(100)-oriented WAg surface (space group Cmme), 4.7 Å thick film / r2SCAN+SOC / electron work function: 4.25 eV
(110)-oriented Ru2RhAl3 surface (space group P4/mmm), 8.4 Å thick film / LDA (remark: doubtful: it includes the strain energy of another functional's geometry) / surface energy per unit area: 2.60 J/m^2
Mg3VO4 (space group P2/c) / PBEsol0 / theoretical largest gap near EF: 3.984 eV / theoretical E_LUMO − E_HOMO: 3.984 eV / maximum local spin moment: 2.331 Bohr magnetons
Y2NiPdAs2 (space group Pmc2_1) / MS0 (remark: doubtful) / formation enthalpy: -1.19 eV per atom